With r2SCAN+D3(BJ), we obtain for TiSnPtSe6 [P3m1] (-1% uniaxial strain along [1-100]) an a-axis length of 3.680 Å, a c-axis lattice parameter of 17.68 Å, a ρ of 6.651 g cm⁻³, a mean distance to the closest neighbouring atom of 2.582 Å, a smallest first-neighbour distance of titanium of 2.573 Å and a first-shell Ti bond distance (max.) of 2.588 Å.
With r2SCAN, we obtain for Y2SeO6 [I-42m] (-3% biaxial strain in the (110) plane) an ε_⊥ (normal to the (110) plane) of 2.393 %.
Calculations on PbGe3 [P3m1] (cell parameters taken from SnGe3) with r2SCAN yield a mean distance to the closest neighbouring atom of 2.509 Å and a mean Pb-site bond distance (CN = 4) of 2.819 Å.
Calculations on NbWS3Se [P3m1] with GFN1-xTB (tight binding) (remark: doubtful: it relaxed to a cell whose proportions differ from the given one's by over 8%; without LO-TO splitting) yield a highest-frequency Γ mode without LO–TO splitting of 412 cm-1.